| formula | symmetry | system | method | remark | result | observed |
|---|---|---|---|---|---|---|
| Sn2CSe6 | C222, orthorhombic | P = 3 GPa | PET-OMAD-S (machine-learned potential) | - | volume 29.8 A^3/atom | - |
| Nd2PdO4 | I4/mmm, tetragonal | - | HSE06 hybrid DFT | - | theoretical band gap Eg 0.00 eV | - |
| Hf2NbTiO8 | P-4m2 | - | MACE-MPA-0 (machine-learned potential) | without LO-TO splitting | highest phonon wavenumber at q = 0 (without LO–TO splitting) 679 cm-1 | - |
| Cd2Zn6S7Se | Cm | -0.75% biaxial strain in the (010) plane | DFT (PBEsol) | - | volume 20.8 A^3/atom | - |
| CrTiHfN3 | P3m1, trigonal | - | MACE-MPA-0 (machine-learned potential) | - | bulk modulus K 245 GPa | - |
| MgZn3SnO6 | R3m | -1% uniaxial strain along [1-100] | DFT (PBE) | - | volume 12.3 A^3/atom | - |
| Mn3PtCu2Sb3 | P3m1, trigonal | - | DFT (PBEsol) | - | theoretical band gap Eg 0.00 eV | - |
| wurtzite InN | P6_3mc, hexagonal | uniaxial [0001] strain of -1% | PET-MAD-S 1.6 (machine-learned potential) | - | lowest zone-center optical phonon frequency (negative if imaginary) 88.18 cm-1 | - |
| Cs2CuBiF6 | P4/mmm | - | SevenNet-0 (machine-learned potential) | - | GH 11.80 GPa; VRH-averaged elastic modulus E 30.16 GPa; elastic tensor component C11 87.41 GPa; elastic tensor component C12 21.17 GPa; elastic tensor component C13 12.87 GPa; elastic tensor component C33 13.96 GPa | - |
| MgTiO3 | P4mm | at 10 GPa | DFT-LDA | - | theoretical direct band gap 3.013 eV | MgTiO3 (R-3) at ambient pressure: band gap 3.7 eV (298 K) |
| PdCuNiSn | F-43m, cubic | P = 5 GPa | vdW-DF | - | volume 15.3 A^3/atom | - |
| ZnSb2P2I2 | R3m | - | DFT-LDA | - | D(E) averaged from about 0.4 eV below to about 0.4 eV above EF 0.376 states/eV per atom | - |
| CdZnSeTe | P3m1 | -4.5% uniaxial strain along [1-100], other dimensions held | Stillinger-Weber (force field) | - | lowest zone-center optical phonon frequency (negative if imaginary) 68.43 cm-1 | - |
| NiPb3P4 | I-42m, tetragonal | ε_biax = +2% in the (100) plane | DFT-LDA | - | D(E) averaged from about 0.2 eV below to about 0.2 eV above EF 0.202 states/eV per atom; strain energy 4.612 meV atom⁻¹; mean in-plane stress (negative in compression) 1.546 GPa | - |
| 8H-ZnS | P6_3mc, hexagonal | ε_biax = +2.4% in the (0001) plane | HSE06@PBE | - | theoretical band gap Eg 3.03 eV | unstrained ZnS (8H, P63mc): band gap 3.83 eV |
| SnGeSiN4 | P2_1/m, monoclinic | -3% equibiaxial strain in (001), other strain components zero | HSE06@PBE | - | theoretical direct band gap 3.708 eV | - |
| ScLuTi2O6 | P-3m1, trigonal | +2.4% equibiaxial strain in (10-10), other strain components zero | vdW-DF-C09 | - | magnetic moment 0.11 Bohr magnetons per atom | - |
| Si5C2Ge3 | I-4m2, tetragonal | ε_biax = +2% in the (001) plane | PET-OMAD-S (machine-learned potential) | - | strain energy 7.651 meV atom⁻¹; mean in-plane stress (negative in compression) 3.641 GPa | - |
| Nb2TiCrN4 | P2/m | - | PET-OMat-S (machine-learned potential) | - | ΘD (elastic) 580.4 K | - |
| KNb4O5F | P4/mmm | +1.8% shear strain between [100] and [001] | r2SCAN meta-GGA | - | D(E) averaged from about 0.4 eV below to about 0.4 eV above EF 0.202 states/eV per atom; strain energy 0.778 meV atom⁻¹; shear stress 1.053 GPa | - |
| NaMgAs | P4/nmm | at 0.5 GPa | HSE06@PBE | - | theoretical band gap Eg 1.80 eV | - |
| FePtNi2 | Pmma, orthorhombic | uniaxial [100] strain of -1.2% | DFT (PBEsol) | - | lattice parameter along the a axis 5.172 Å; b-axis lattice constant 3.568 Å; c 5.160 Å; crystallographic density Dx 12.85 g cm⁻³; ⟨dNN⟩ 2.466 Å; shortest bond length from Fe to its first coordination sphere 2.393 Å | - |
| rock-salt PbSe | Fm-3m, cubic | starting from the orthorhombic Pnma phase | GFN1-xTB (tight binding) | - | E − E_rocksalt 14.12 meV atom⁻¹ | - |
| TaRuN2 | P-6 | at 6 GPa | DFT (PBE) | - | D(E) averaged from about 0.4 eV below to about 0.4 eV above EF 0.633 states/eV per atom | - |